Calculated properties

the third intermediate in the aqueous cleavage of the Si-Si bond of SiF3-SiH3 (a cluster model of silicon) by NH2O⁻ (3 further explicit waters, etchant at 1 mol/L, associative path; at this point: adduct) was studied in ωB97M-V/SMD//B3LYP-D4, where its Wiberg bond order between the central Si and the leaving Si equals 0.88, its central Si atomic charge (IAO) equals 1.64 e, its IAO atomic charge on the departing Si atom equals 0.26 e and its Wiberg bond order of the new Si–O bond equals 0.74. Within r2SCAN ΔSCF on r2SCAN+rVV10 geometries, a surface Ta atom (bonded to 10 Ta, and to Mo and Cl of the adsorbate; level with the adsorbate-free surface's top heavy atom) beside reacted MoCl5 (split into Mo (on Ta) and 5 × Cl (on Ta)) on uncovered (110) face of tantalum (adsorption density 0.81 nm⁻²) (remark: its lab check passed, but had no case like this; other products may be lower) is found to have a Ta 4f7/2 core-level binding energy relative to E_F (calibrated against one experimental peak) of 21.91 eV, a ΔE_B(Ta 4f7/2) relative to the substrate line of 0.35 eV, an initial-state contribution to the Ta 4f7/2 core-level shift relative to the substrate peak of 0.27 eV and a final-state (screening) contribution to the Ta 4f7/2 binding energy shift from the substrate line of 0.08 eV. Within HISS, the F(i)–v(Si) pair in 4H-SiC (P6_3mc) (at a cubic (k) Si lattice site, total spin moment 1 μB in the -2 charge state and 0 μB in the -3 charge state) (remark: such values missed their lab check) is found to have a vertical optical ionization energy, electron to the conduction band, initial charge state -3 of 0.89 eV and a vertical emission energy for radiative hole capture at charge state -3 of 2.79 eV. Within LAK on r2SCAN geometries, a Zn atom (bonded to 4 O; 3.31 Å from the defect) at an O vacancy (charge 0; the missing O was bonded to 3 In and 1 Zn; nearest metals Zn at 1.6 Å, In at 2.0 Å, In at 2.0 Å, In at 2.9 Å and In at 3.1 Å) in a-InZnO (In:Zn = 1:1) (remark: such values missed their lab check; a learned potential made the glass; the sign means little, as η is near 1) is found to have a QCC C_Q for Zn-67 of -16.6 MHz. A surface Zr atom (bonded to 6 O, and to O of the adsorbate; 1.4 Å below the adsorbate-free surface's top heavy atom; one of 3 alike) beside intact adsorbed W(CO)6 on bare monoclinic ZrO2(-111) (coverage 0.75 per nm²) was studied in r2SCAN on r2SCAN+rVV10 geometries, where its ground-state partial charge on Zr from Bader analysis equals 2.65 e and its initial-state ΔBE(Zr 3d5/2) range across like atoms (max − min) equals 0.10 eV. Within rev-vdW-DF2, a parallel bilayer of GaSe-type InS on SnSe2 in AbC BccB stacking (sites lettered from the bottom, anions in capitals, strained to a common lattice) (remark: not checked against measurements) is found to have a valence band edge referenced to the upper vacuum level of -6.203 eV and a conduction band edge with respect to the vacuum level above the slab of -5.508 eV. Within r2SCAN+rVV10, polar orthorhombic (Pca21) Hf0.75Zr0.25O2 with Al on 6.25% of the cation sites and compensating vacancies on 1.56% of the O sites (stress-free, one quasi-random Hf23Zr7Al2O63 cell, uniform polarization reversal through the tetragonal structure) (remark: the tetragonal structure is distorted) is found to have a mean anion displacement relative to the cations of 0.472 Å and an anion effective charge Z_eff averaged over its displacement of -1.95 e. An O atom (bonded to 3 Ga; 3.06 Å from the defect) at an O vacancy with one H 2.4 Å away (charge -1; as H on metal; the missing O was bonded to 2 Ga and 1 Zn; the metals nearest to the vacant site are Ga at 1.5 Å, Zn at 1.7 Å, Ga at 2.1 Å, Ga at 2.6 Å and Ga at 2.9 Å) in a-GaZnO (Ga:Zn = 5:1) was studied in r2SCAN (remark: not checked against measurements; a learned potential made the glass; metals trap two of the electrons; without the cell's charged background, about 0.2 eV higher per unit of positive charge; with the core hole its sign may differ), where its O 1s BE shift (initial state only) vs. mean O BE of the defect-free film equals 0.23 eV and its initial-state O 1s core-level binding energy shift relative to the same atom in the defect-free structure equals -0.43 eV. gaseous SnMe2(OMe)2 (name: dimethoxodimethyltin) was studied in G0W0@ωB97X-D3(BJ)//ωB97X-D3(BJ) (remark: not checked against measurements), where its negative of the energy of occupied level 14 relative to vacuum, counted from the highest, degenerate levels grouped equals 21.6 eV, its negative of the energy of occupied level 15 relative to vacuum, counted from the highest, degenerate levels grouped equals 22.7 eV and its negative of the energy of occupied level 16 relative to vacuum, counted from the highest, degenerate levels grouped equals 29.8 eV. wurtzite ZnO with Ti on 4.17% of the cation sites and compensating vacancies on 4.17% of the cation sites (stress-free, one quasi-random Zn44Ti2O48 cell, uniform polarization reversal through the layered hexagonal structure) was studied in PBEsol (remark: the same calculation in r2SCAN+rVV10 missed its lab check; real films switch at far lower fields), where its intrinsic switching field from the maximum slope of the energy path, forward equals 12.0 MV/cm and its intrinsic coercive field from the maximum slope of the switching path, backward equals 12.0 MV/cm. strontium and tantalum co-doped HfO2, antipolar orthorhombic phase (Pbca), at 6.25% and 12.5% of cation sites, respectively (unstressed, disorder represented by a single Hf26Ta4Sr2O64 quasirandom cell) was studied in r2SCAN+rVV10 (remark: not checked against measurements), where its shortest edge length of the pseudo-cubic unit cell equals 5.009 Å, its intermediate-length cell edge in the pseudocubic setting equals 5.067 Å and its largest pseudocubic lattice parameter equals 5.236 Å. An In atom (with a share of the trapped electrons; neighbours O at 2.03, 2.10 and 2.21 Å; nearest metal In at 2.71 Å; 3.85 Å from the defect) at interstitial H (charge -1; as a hydroxyl; nearest metals Zn at 2.4 Å, Zn at 2.7 Å, In at 2.7 Å, In at 2.9 Å and In at 2.9 Å) in amorphous In-Ga-Zn oxide (In:Ga:Zn = 3:1:1) was studied in r2SCAN (remark: not checked against measurements; a learned potential made the glass; metals trap two of the electrons, and in HSE06 such forms are almost never as stable as charge +1; includes a lasting rearrangement of the glass; without the cell's charged background, about 0.2 eV higher per unit of positive charge; with the core hole its sign may differ), where its In 1s BE shift (initial state only) vs. mean In BE of the defect-free film equals 0.31 eV and its initial-state In 1s core-level binding energy shift relative to the same atom in the defect-free structure equals 0.45 eV. Within transition-state theory with Eckart tunneling on ωB97M-V//ωB97X-D3(BJ), the gas-phase proton-transfer reaction RhH(PF3)4 + HCl → RhCl(PF3)4 + H2 (remark: this method missed its lab check on rates) is found to have a common logarithm of the high-pressure limiting rate coefficient in cm³ molecule⁻¹ s⁻¹ at 100 °C of -34.7, a common logarithm of the high-pressure limiting rate coefficient in cm³ molecule⁻¹ s⁻¹ at 200 °C of -30.2, a common logarithm of the high-pressure limiting rate coefficient in cm³ molecule⁻¹ s⁻¹ at 300 °C of -27.2 and a common logarithm of the high-pressure limiting rate coefficient in cm³ molecule⁻¹ s⁻¹ at 400 °C of -25.1. Within optB86b-vdW, 4-layer GaSe with AbbA CaaC AccA CaaC stacking (sites labeled bottom to top, uppercase for anions and lowercase for cations) (remark: not checked against measurements) is found to have a valence band edge referenced to the upper vacuum level of -5.405 eV and a conduction band edge with respect to the vacuum level above the slab of -4.277 eV. Within r2SCAN, NbC (Fm-3m) (in tension along [111], other stresses relaxed) (remark: past the first instability in r2SCAN) is found to have an interatomic distance of the most elongated Nb-C neighbor pair at 12.5% strain in tension of 2.302 Å, an interatomic distance of the most elongated Nb-C neighbor pair at 15% strain in tension of 2.317 Å, an interatomic distance of the most elongated Nb-C neighbor pair at 17.5% strain in tension of 2.332 Å, an interatomic distance of the most elongated Nb-C neighbor pair at 20% strain in tension of 2.348 Å, an interatomic distance of the most elongated Nb-C neighbor pair at 22.5% strain in tension of 2.364 Å and an interatomic distance of the most elongated Nb-C neighbor pair at 25% strain in tension of 2.379 Å. Li(C) in diamond (C) (total spin moment of 2 μB in the +1 charge state and 3 μB in the 0 charge state) was studied in r2SCAN (remark: the spin is unsure; such barriers missed their lab check, and real ones can be far lower), where its classical thermal barrier for hole capture from the 1D configuration-coordinate model, starting charge state 0 equals 0.36 eV and its ΔE_b for h⁺ capture (Marcus), initial charge state 0 equals 0.05 eV. Within harmonic transition-state theory on optB88-vdW//rev-vdW-DF2, the decomposition of adsorbed Al(CH3)2Cl to adsorbed Al(CH3)2 and adsorbed Cl on aluminum-terminated θ-CuAl2(001) with 6.8 preadsorbed iodine atoms per square nanometer (periodic surface cell of 1.46 square nanometres) (remark: the same calculation in rev-vdW-DF2 missed its lab check on clean surfaces' barriers; the saddle has no imaginary mode on a rigid slab; the surface itself rearranges; any barrier to entering the layer is left out; may be too fast, as any rise to the separated fragments isn't counted) is found to have a log10(s_r) at 300 °C, with s_r the reactive sticking coefficient without blocking by the layer of -6.0. the reaction of Si(OH)3-OH with water, assisted by NH3, that cleaves its Si-O bond in aqueous solution (3 added explicit waters, c(etchant) = 1 mol/L, along the associative path) was studied in ωB97M-V/SMD//B3LYP-D4 (remark: this method missed its lab check), where its electronic part (gas phase) of the Gibbs activation barrier at 25 °C equals -45.6 kJ/mol, its continuum solvation term of the activation Gibbs energy ΔG‡ at 25 °C equals 42.8 kJ/mol, its zero-point vibrational energy (ZPVE) contribution to the Gibbs energy of activation at 25 °C equals 10.3 kJ/mol, its thermal enthalpy term in the activation free energy at 25 °C equals -0.6 kJ/mol and its entropic component of the activation free energy (−TΔS, 25 °C) equals 52.6 kJ/mol. Within LAK on r2SCAN geometries, an O atom (bonded to 4 In; 3.77 Å from the defect) (the lower in coupling of 2 such) at an O vacancy with one H 3.3 Å away (charge -1; as H on metal; the missing O was bonded to 2 Ga and 1 Zn; the metals nearest to the vacant site are Ga at 1.6 Å, In at 2.0 Å, Ga at 2.2 Å, Zn at 3.3 Å and In at 3.7 Å) in amorphous multicomponent oxide with In, Ga and Zn cations in a mole ratio of 10:1:1 (remark: such values missed their lab check; a learned potential made the glass; it may ionize in a larger cell; metals trap two of the electrons, and in HSE06 such forms are almost never as stable as charge +1; includes a lasting rearrangement of the glass) is found to have a ¹⁷O quadrupolar coupling constant C_Q of -2.61 MHz. Within optB88-vdW//rev-vdW-DF2, the ring species C(C)CHCHCHCH adsorbed on HfSi(210) with Si as the outermost layer (b axis shortest, a axis longest) (remark: the same calculation in rev-vdW-DF2 missed its lab check) is found to have a formation energy relative to CH4(g) and H2(g) of 6.45 eV. Within RPBE on rescaled r2SCAN geometries (VASP), S_Ru at the (111) intrinsic stacking fault in Ru (Fm-3m) (referenced to the corresponding site in the bulk crystal) (remark: not checked against measurements; the reference site may not be converged; a lower structure may be missing) is found to have a segregation energy in a hexagonally stacked layer 1.1 Å from the fault centre of 0.475 eV, a site energy ΔE in a cubic (ABC) stacking environment, 3.2 Å from the central plane of the planar defect of 0.160 eV and a site energy ΔE in a cubic (ABC) stacking environment, 5.4 Å from the central plane of the planar defect of 0.001 eV. Within r2SCAN on HSE06 geometries, the Mg(Hf)–C(O) pair in m-HfO2 (charge -1, spin 1/2, on the O site with 3 Hf at a mean 2.08 Å, about C1 symmetry, nucleus: O with 4 Hf at 2.15 to 2.22 Å, 2.65 Å from the atom with the most spin) (remark: this charge is never the stable one; the sign means little, as η is near 1) is found to have a ¹⁷O quadrupolar coupling constant C_Q of 0.94 MHz. Within r2SCAN, Ni(Sn) in tetragonal rutile SnO2 (lowest formation energy configuration for each q) (remark: not checked against measurements) is found to have a P_min (q = 0), lowest principal value of the elastic dipole tensor P_ij (P > 0 for expansion) of -15.7 eV, an intermediate eigenvalue of the elastic dipole tensor in charge state 0 (positive for lattice expansion) of -13.3 eV and a largest eigenvalue of the defect force-dipole tensor at charge 0 (positive when the defect expands the lattice) of -11.3 eV. Ta(CH3OH)(CH3O)4(NH) on N-terminated ε-TaN(10-11) was studied in optB88-vdW//rev-vdW-DF2 (remark: the same calculation in rev-vdW-DF2 missed its lab check; some starts fell apart, so it may be short-lived), where its formation energy relative to Ta(s), CH4(g), H2O(g), NH3(g) and H2(g) equals -3.17 eV. The band of the scissor of NH2 bonded to Hf (2 modes per cell) at the reacting site after the step N-Hf(NH2)(NEtMe)2* + NH3 → N-Hf(NH2)2(NEtMe)* + HNEtMe (earlier: Hf(NEtMe)4 binds at N-H and loses NEtMe as HNEtMe, then NH3 replaces the grafted group's NEtMe with NH2, releasing HNEtMe) on (0001)-oriented β-Si3N4 with 6.0 NH2 and 6.0 NH surface species per nm² (slab model with a cell area of 1.5 nm²) was studied in PBEsol (remark: not checked against measurements; the product may have lower forms; rough, from few k-points), where its integrated IR absorption intensity per cell, summed over both in-plane polarisations equals 45 km/mol. Within DD-PBE0 on HSE06 geometries, the N(i)–S(Si) pair in diamond cubic Si (Fd-3m) (charge 0, spin 1/2, about Cs symmetry, nucleus: Si with 1 S at 2.34 Å and 3 Si at 2.34 to 2.36 Å, with the most spin, mean of 2 alike) (remark: the cell is far too small for this state) is found to have a spin density integrated over the atom's Voronoi cell of 0.081 electrons. Within HISS, Ge(Hf) in zircon-type HfSiO4 (total spin moment of 0 μB in the 0 charge state and 1 μB in the -1 charge state) (remark: one charge is never the lowest (negative U); from an extrapolated curve; such barriers missed their lab check, and real ones can be far lower) is found to have a classical electron capture barrier at charge 0 from the configuration coordinate diagram of 0.26 eV. Within PBEsol on r2SCAN geometries, vacancy-assisted Si migration in V2N (P-31m) (V-site substitutional–vacancy pair, vacancy also on the V site) (remark: the same calculation in r2SCAN missed its lab check) is found to have an activation energy of diffusion at a fixed vacancy concentration of 2.14 eV. The band of the O-H stretch of hydrogen-bonded OH bonded to Si (mixed with the antisymmetric C-H stretch of CH3 bonded to N; C-H stretch of CH3 bonded to N; the lower in wavenumber of 2 such; one mode per cell) at the reacting site before the step O-Mo(NMe2)3* → O-MoH(NMe2)2* + MeN=CH2 (earlier: Mo(NMe2)4 binds at O-H and loses NMe2 as HNMe2) on low-cristobalite SiO2(101) (single-silanol coverage: 4.9 nm⁻²) (slab model with a cell area of 1.6 nm²) was studied in r2SCAN+rVV10 (remark: such values missed their lab check in r2SCAN+rVV10), where its harmonic vibrational frequency equals 3014 cm-1 and its harmonic vibrational frequency upon H-to-D isotopic substitution equals 2208 cm-1. Hf0.5Zr0.5O2:(Al,P) in the polar Pca2₁ phase, on 6.25% and 6.25% of cation sites respectively (zero external stress, one Hf14Zr14Al2P2O64 SQS supercell, one domain, index 1 for the long axis and 3 for the polar axis, pointing along P relative to fluorite) was studied in PBEsol (remark: not checked against measurements), where its stress-form piezoelectric constant (e31) equals -1.30 C/m2, its stress-form piezoelectric constant (e32) equals -1.24 C/m2, its stress-form piezoelectric constant (e15) equals -0.16 C/m2 and its stress-form piezoelectric constant (e24) equals 0.75 C/m2. Within PBE0-D3(BJ)//ωB97X-D3(BJ), the product complex of the gas-phase ligand exchange Nb((CH3)3CN)(N(CH3)2)3 + Si2H6 → NbH((CH3)3CN)(N(CH3)2)2 + CH3N(CH3)SiH2SiH3 (singlet) (remark: not checked against measurements) is found to have a relative enthalpy ΔH at 298 K (isolated reactants taken as zero) of -5.2 kJ/mol. the reaction Rh(hfac)(CO)2* → Rh(CF3C(O)CC(CF3)O)(CO)2* + H* on Rh(111) precovered with 4.5 C2H5 per nm² (1.57 nm² cell, hfac: hexafluoroacetylacetonate) was studied in RPBE//rev-vdW-DF2 (remark: the barrier may be too high, as the path starts above the reactants' lowest state), where its E_a,app (from the gas-phase reactant) equals 3.42 eV and its TS energy shift, covered minus clean surface, gas-referenced equals 2.54 eV.